Simulation summary

* theta-alumina, hafnium–hafnium defect pair (Hf_Al–Hf_Al), charge +1, spin 1/2, on the Al site with 6 O at a mean 1.93 Å and the Al site with 6 O at a mean 1.93 Å, about Cs symmetry, nucleus: Al with 6 O at 1.83 to 2.05 Å, 3.15 Å from the atom with the most spin: r2SCAN on HSE06 geometries (remark: the isotropic part lacks core polarization) a_iso(²⁷Al) 8.79 MHz, b(²⁷Al) = (A∥ − A_iso)/2 0.50 MHz
* wurtzite aluminum nitride, lithium substitutional on aluminum (Li_Al), charge +1, spin 3/2, about C3v symmetry, nucleus: Al with 4 N at 1.87 to 1.90 Å, 1.9 Å from the atom with the most spin, mean of 6 alike: DD-PBE0 on HSE06 geometries (remark: the isotropic part lacks core polarization) a_iso(²⁷Al) -8.83 MHz, b(²⁷Al) = (A∥ − A_iso)/2 0.39 MHz